Computed values

HfO2, tetragonal, S.G. P42/nmc, N on 3.12% of anion sites, compensating O vacancies on 1.56% of O sites, supercell of Hf32O61N2, σij = 0 for all components / r²SCAN+rVV10 (remark: not checked against measurements; the tetragonal cell is distorted, and is tetragonal only on average; the atoms moved further after the cell was relaxed, which leaves some stress) / Hill bulk modulus: 171 GPa / Hill shear modulus: 59 GPa
Sn incorporated at one Si lattice site lying 4.2 Å under the mixed Ru/Si termination of CsCl-type RuSi(110) / rev-vdW-DF2 / height of Sn above the clean surface's top atoms: -4.18 Å / displacement of Sn from the lattice site: 0.04 Å / distance from Sn to the nearest Ru: 2.60 Å / distance from Sn to the nearest Si: 2.97 Å / Bader charge of Sn: 0.76 e / largest displacement of a host atom: 0.15 Å
gas-phase reaction Si(CH3)2(N(CH3)2)2 + cyclo[OSiH2OSiH2OSiH2] → Si(CH3)2(N(CH3)2)(OSiH2OSiH2OSiH2N(CH3)2), second reactant: a molecular model of a siloxane ring of three Si; surface modeled: silica / transition-state theory with Eckart tunneling on PBE0-D3(BJ)//ωB97X-D3(BJ) (remark: not checked against measurements) / log10 of the rate constant in cm³ molecule⁻¹ s⁻¹ (100 °C, high-pressure limit): -25.7 / log10 of the rate constant in cm³ molecule⁻¹ s⁻¹ (200 °C, high-pressure limit): -23.9 / log10 of the rate constant in cm³ molecule⁻¹ s⁻¹ (300 °C, high-pressure limit): -22.8 / log10 of the rate constant in cm³ molecule⁻¹ s⁻¹ (400 °C, high-pressure limit): -21.9
intermediate in the gas-phase ligand-exchange reaction AlF3 + AlH3 → AlHF2 + AlH2F, total spin 0, having both the existing and the new bonds / ωB97X-D3(BJ) / Al-F distance (bond that the reaction forms): 1.85 Å / Al-F Mayer bond order (bond that the reaction forms): 0.54
hydroxylated α-quartz SiO2(0001) (9.7 geminal silanols/nm²), etch step (*O)2SiF2 + COF2(g) → (*O)SiF3 + *OCOF (COF2 breaking the Si-O back bond), simulation box with 1.44 nm² in-plane area / r²SCAN+rVV10 / length of the new Si-F bond in the product: 1.56 Å / length of the new O-C bond in the product: 1.32 Å
cyclo[CH(SiH2)CHCHCHCH]* on Si-terminated hexagonal MoSi2(10-11) / rev-vdW-DF2 / longest C-C bond length within the adsorbate: 1.55 Å
single Ta-for-Si substitution 0.6 Å under the mixed Co–Si termination of CoSi(100) / BEEF-vdW on rescaled rev-vdW-DF2 geometries (remark: the same calculation in rev-vdW-DF2 missed its lab check on pure metals) / segregation energy (from the like site 4.4 Å deep, negative if this site is favored): -0.43 eV
SiClF3 adsorbed on Ni-terminated δ-Ni2Si(100) (axes b < a < c) / optB88-vdW//rev-vdW-DF2 (remark: the same calculation in rev-vdW-DF2 missed its lab check) / adsorption energy (negative if bound): -0.55 eV / formation energy (against HF(g), SiH4(g), HCl(g) and H2(g)): -5.37 eV
freestanding (101)-oriented tetragonal HfO2 (P42/nmc) thin film with a thickness of 6 cation layers, Miller indices based on a 3.6 × 3.6 × 5.2 Å unit cell, unpassivated, 2 Dy_Hf + 1 V_O per 45 Å² cell, Dy in the surface cation layer / r²SCAN+rVV10 (remark: not checked against measurements; the doped film is only metastable) / mean effective coordination number of Dy: 6.45 / mean bond length of Dy: 2.334 Å / mean Bader charge of Dy: 2.15 e / shortest distance from Dy to Dy: 3.49 Å / shortest distance from Dy to O vacancy: 4.05 Å / mean change in the bond vectors far from the dopants: 0.02 Å
K_ad on free-standing ML 2H-WS2 / dielectric-dependent range-separated hybrid r²SCAN (remark: a shallow level, mostly set by the cell's size; depends on the cell's size; such values missed their lab check) / transition level above valence band (+1/0): 2.18 eV / transition level below conduction band (+1/0): 0.75 eV / transition level relative to the vacuum level (+1/0): -4.25 eV
gas-phase reaction ZrCl3(NHEt) → ZrHCl3 + HN=CHMe / r²SCAN-D4//PBE0-D3(BJ) (remark: not checked against measurements) / reaction enthalpy at 298 K: 228.2 kJ/mol
reaction Rh(acac)3* → Rh(CH3C(O)CHC(CH2)O)(acac)2* + H* on Rh(111) precovered with 15.9 Si per nm², 1.57 nm² cell, acac: acetylacetonate / r²SCAN+rVV10//rev-vdW-DF2 (remark: the same calculation in rev-vdW-DF2 missed its lab check on clean surfaces' barriers; the slab's lower magnetic state isn't used) / activation barrier from the adsorbed reactant: 1.62 eV / reverse activation barrier from the separately adsorbed products: 4.22 eV / energy of the transition state relative to the gas-phase reactant: 0.90 eV